First-principles data

Within r2SCAN meta-GGA, LaRhAl [Pnma] is found to have a density of 7.09 g/cm³, an energy above competing phases of -14 meV/atom, a cohesive energy of 5.19 eV/atom and a states at Fermi level of 0.54 per eV per atom. Within r2SCAN meta-GGA, Na2NiH5 [P4/mmm] is found to have a density of 2.21 g/cm³, an energy above competing phases of -6 meV/atom, a cohesive energy of 2.56 eV/atom and a states at Fermi level of 0.08 per eV per atom. Within r2SCAN+U, LiNi2O4 [P4332] is found to have a density of 4.82 g/cm³ and an energy above competing phases of -11 meV/atom. Within r2SCAN meta-GGA, ScIn7 [P4/mmm] is found to have a density of 7.17 g/cm³, a cohesive energy of 2.75 eV/atom and a states at Fermi level of 0.52 per eV per atom. Fe2Ni3 [C2/m] was studied in r2SCAN meta-GGA, where its density equals 8.62 g/cm³, its energy above competing phases equals 41 meV/atom, its cohesive energy equals 4.73 eV/atom and its states at Fermi level equals 0.66 per eV per atom. Mn4Co3 [R-3] was studied in r2SCAN meta-GGA, where its density equals 7.91 g/cm³, its energy above competing phases equals 49 meV/atom, its cohesive energy equals 4.03 eV/atom and its states at Fermi level equals 0.56 per eV per atom. Within r2SCAN meta-GGA, ScTi2Ga4 [I4/mmm] is found to have a density of 5.92 g/cm³, an energy above competing phases of -7 meV/atom, a cohesive energy of 4.11 eV/atom and a states at Fermi level of 0.49 per eV per atom. Within r2SCAN+U+rVV10, LiV3O6 [P1] is found to have a density of 4.38 g/cm³ and an energy above competing phases of 31 meV/atom. Within optB86b-vdW, Y3C2 [C2/m] is found to have a density of 4.81 g/cm³. Within revTPSS, ZrTa2C3 [P-3m1] is found to have a density of 11.70 g/cm³ and a states at Fermi level of 0.28 per eV per atom. Within r2SCAN meta-GGA, Mn2PdB [Cmcm] is found to have a density of 7.90 g/cm³, an energy above competing phases of 257 meV/atom, a cohesive energy of 4.44 eV/atom and a states at Fermi level of 0.38 per eV per atom. Within r2SCAN+U, Sr16V12O39 [P1] is found to have a density of 5.24 g/cm³ and an energy above competing phases of -3 meV/atom. MgCr2S4 [Fd-3m] was studied in r2SCAN+rVV10, where its density equals 3.26 g/cm³, its energy above competing phases equals -12 meV/atom and its cohesive energy equals 4.34 eV/atom. Within r2SCAN meta-GGA, Y4Mg3Tl [R-3m] is found to have a density of 4.81 g/cm³, an energy above competing phases of 11 meV/atom, a cohesive energy of 3.19 eV/atom and a states at Fermi level of 0.90 per eV per atom. ZrTeSe [P3m1] was studied in r2SCAN+rVV10, where its density equals 5.81 g/cm³, its energy above competing phases equals 3 meV/atom and its cohesive energy equals 5.04 eV/atom. Mg2Ge2SbP3 [C2] was studied in r2SCAN meta-GGA, where its density equals 3.52 g/cm³, its energy above competing phases equals 74 meV/atom and its cohesive energy equals 3.29 eV/atom. magnesite (MgCO3) [R-3c] was studied in r2SCAN+rVV10, where its density equals 3.05 g/cm³, its energy above competing phases equals -178 meV/atom and its cohesive energy equals 5.87 eV/atom. In the lab, MgCO3 (R-3c) shows a density of 3 g/cm³ (magnesite) and a cohesive energy of 2707.7 kJ/mol, or 5.6127 eV per atom (enthalpy of atomisation at 298 K). Within r2SCAN+rVV10, Li2CaI4 [C2/m] is found to have a density of 3.75 g/cm³, an energy above competing phases of 23 meV/atom and a cohesive energy of 3.16 eV/atom. Within r2SCAN+U, Sr2Mn(PO4)(P2O7) [P21/c] is found to have a density of 3.85 g/cm³ and an energy above competing phases of -7 meV/atom. Within r2SCAN meta-GGA, CaTiTeO6 [P312] is found to have a density of 4.48 g/cm³, an energy above competing phases of -26 meV/atom and a cohesive energy of 5.34 eV/atom. WC-type HfS [P-6m2] was studied in r2SCAN meta-GGA, where its density equals 10.21 g/cm³, its energy above competing phases equals -149 meV/atom, its cohesive energy equals 6.35 eV/atom and its states at Fermi level equals 0.06 per eV per atom. Within r2SCAN meta-GGA, Pt3Si [C2/m] is found to have a density of 17.10 g/cm³, an energy above competing phases of 72 meV/atom, a cohesive energy of 5.96 eV/atom and a states at Fermi level of 0.16 per eV per atom. In experiments on Pt3Si (C2/m), the density is 17.56 g/cm³ (α, low-temperature, GePt3 type). Ti2Cu [I4/mmm] was studied in r2SCAN meta-GGA, where its density equals 5.80 g/cm³, its energy above competing phases equals -21 meV/atom, its cohesive energy equals 4.54 eV/atom and its states at Fermi level equals 0.45 per eV per atom. Hg2SnSiAs4 [I-4] was studied in r2SCAN+rVV10, where its density equals 6.80 g/cm³, its energy above competing phases equals 31 meV/atom, its cohesive energy equals 2.79 eV/atom and its states at Fermi level equals 0.00 per eV per atom.